DFT results

Compound; System; Theory; Remark; Result
rock-salt GaN co-doped with 4.17 at.% Ca and 2.08 at.% Nb (cation basis); stress-free, one quasi-random Ga45Ca2NbN48 cell; HSE06 on r2SCAN+rVV10 geometries; not checked against measurements; "highest filled level relative to the wurtzite phase's (aligned at the anions) 0.11 eV; lowest empty level relative to the wurtzite phase's (aligned at the anions) -1.22 eV"
Co + Hg system (two neutral atoms in free space); lowest electronic state found, classical scattering by the repulsive part of the potential, by centre-of-mass energy; scalar-relativistic ωB97M-V; not checked against measurements; "momentum-transfer cross section (at 100 eV) 4.65 Å²; momentum-transfer cross section (at 300 eV) 2.91 Å²; momentum-transfer cross section (at 1000 eV) 1.63 Å²; momentum-transfer cross section (at 3000 eV) 0.913 Å²"
Cr + Mn system (two neutral atoms in free space); lowest electronic state found, relative to the separate atoms; scalar-relativistic LDA; not checked against measurements; "interaction energy (0.2 Å apart) 11063.1 eV; interaction energy (0.25 Å apart) 6737.2 eV; interaction energy (0.3 Å apart) 4304.0 eV; interaction energy (0.35 Å apart) 2891.2 eV; interaction energy (0.4 Å apart) 2036.3 eV; interaction energy (0.45 Å apart) 1482.9 eV"
Na + Te system (two neutral atoms in free space); lowest electronic state found, classical scattering by the repulsive part of the potential, Na striking Te at rest, by laboratory energy; scalar-relativistic r2SCAN; "not checked against measurements; the basis may hold a barely bound electron too tightly"; nuclear stopping cross section (at 3541 eV) 471 eV Å²
a-SiO2; reaction Si-O + HF → Si-F + H-O of one molecule with one Si-O bond, at one 1.62 Å bond picked as typical, with the attacked Si bonded to 4 O, and the leaving O to 2 Si at an angle of 128° to the bond; PBE0-D3(BJ) on r2SCAN+rVV10 geometries; "not checked against measurements; a learned potential made the glass"; energy of the molecule beside the bond before it reacts (relative to the free gas and the empty glass) -0.24 eV
splitting of surface-bound Al(N(CH3)2)Br into adsorbed Al(N(CH3)2) and one bromine adatom on an Al3Ti(110) slab terminated by aluminum; -; r2SCAN+rVV10//rev-vdW-DF2; this method puts whole depositions too far uphill; reaction energy (each species adsorbed separately) 0.93 eV
In + La system (two neutral atoms in free space); lowest electronic state found, relative to the separate atoms; scalar-relativistic PBE0; not checked against measurements; "interaction energy (0.35 Å apart) 9900.5 eV; interaction energy (0.4 Å apart) 6911.6 eV; interaction energy (0.45 Å apart) 4950.1 eV; interaction energy (0.5 Å apart) 3636.6 eV; interaction energy (0.6 Å apart) 2007.9 eV; interaction energy (0.7 Å apart) 1184.7 eV"
Ge DB with Ge_2O backbonding near the Al2O3/Ge(001) interface; 0.3 Å into the Ge from interface 2, the lower (001) face of Ge against Al2O3, total charge +1, reaction: among the atoms of Ge-H + H in a bond of the channel, a step that breaks Ge-H, Ge-H, Ge-H and O-Al and forms Ge-H, Ge-Ge and O-H; HSE06; "one path at one site in one model; not checked against measurements"; reaction energy (final less initial state) -2.22 eV
substitutional Cu on the W site in freestanding 2H-WSe2 monolayer; -; HSE06; such sites, shapes and spins missed their lab check; "distance from the Cu atom to its nearest neighbour, Se (charge -1) 2.41 Å; Bader charge of the Cu atom (charge -1) 0.51 e; distance from the Cu atom to its nearest neighbour, Se (charge -2) 2.42 Å; Bader charge of the Cu atom (charge -2) 0.52 e"
an O vacancy with added F near the interface of amorphous Al2O3 on amorphous InGaZn4O7; 1.0 Å into the amorphous InGaZn4O7 from interface 1; HSE06; "one site in one model; a lower structure may be missing; not checked against measurements"; "binding energy (positive if bound) relative to interstitial F 7.0 Å into the amorphous InGaZn4O7 (Fermi level at the VBM of amorphous InGaZn4O7) -1.19 eV; binding energy (positive if bound) relative to interstitial F 7.0 Å into the amorphous InGaZn4O7 (Fermi level at mid-gap of amorphous InGaZn4O7) 1.28 eV; binding energy (positive if bound) relative to interstitial F 7.0 Å into the amorphous InGaZn4O7 (Fermi level at the CBM of amorphous InGaZn4O7) 1.37 eV"
(110) bcc Nb/(0001) hcp Ru heterojunction; listed from the bottom up, matched at 9:11 surface cells, strained by up to 0.1%, each crystal's close-packed rows turned from the last one's by 5°; LAK + Landauer transport; "the same calculation in r2SCAN missed its lab check; an idealized interface"; "specific resistance 0.734 fΩ m²; mean electron reflection probability (incident from the lower Nb) 58.3 %; mean electron reflection probability (incident from the upper Ru) 54.6 %; Landauer conductance per area 0.7694 ×10¹⁵ S/m²"
amorphous Si3N4 with 4.3 NH2 and 4.3 NH per nm², carrying the product of Mo(C6H6)2 → Mo(C6H6)* + C6H6; reaction Mo(C6H6)* + H2 → Mo(H2)* + C6H6 (with the co-reactant's H-H bond parted), 1.16 nm² cell; optB88-vdW//r2SCAN+rVV10; "not checked against measurements; its edge-sharing tetrahedra may be unusually reactive; one patch of a glass that a learned potential made; the precursor's own reaction is doubtful; the slab has a lower form"; reaction energy (from the separated reactants to the separated products) 2.40 eV